Calculated properties

Crystal, Case, Functional, Remark, Result
thermal ALD of MoSi2 by sequential MoCl5 and then Si2H6 exposures on Mo/Si-terminated tetragonal-phase MoSi2(110), "doses: 10 Pa for 2 s then 100 Pa for 10 s, with 5 s purges", a mean-field microkinetic model on RPBE//rev-vdW-DF2 (worse than guessing on published processes), "this model missed its lab check; some by-products' volatility is assumed; no growth of MoSi2; that may be false, as this functional puts deposition too far uphill; the amount may depend on the film's assumed reach", "net GPC (Mo, 100 °C) 0.00 atoms/nm²; net GPC (Si, 100 °C) 0.00 atoms/nm²; net GPC (Mo, 200 °C) 0.00 atoms/nm²; net GPC (Si, 200 °C) 0.00 atoms/nm²; net GPC (Mo, 300 °C) -0.0084 atoms/nm²; net GPC (Si, 300 °C) -0.017 atoms/nm²"
"thermal ALD, film: Mo5Si3, starting surface: Mo5Si3(110), Si-terminated, pulse sequence: MoF6, SiH3CH3", "doses: 10 Pa for 2 s then 100 Pa for 10 s, with 5 s purges", a mean-field microkinetic model on rev-vdW-DF2 (worse than guessing on published processes), "this model missed its lab check; saturation is unsure, as dense layers rebuild the surface; no growth of Mo5Si3, with solid C favoured; that may be false, as this functional puts deposition too far uphill", "net GPC (Mo, 100 °C) 0.00 atoms/nm²; net GPC (Si, 100 °C) 0.00 atoms/nm²; net GPC (Mo, 300 °C) 0.00 atoms/nm²; net GPC (Si, 300 °C) 0.00 atoms/nm²; net GPC (Mo, 400 °C) 0.00 atoms/nm²; net GPC (Si, 400 °C) 0.00 atoms/nm²"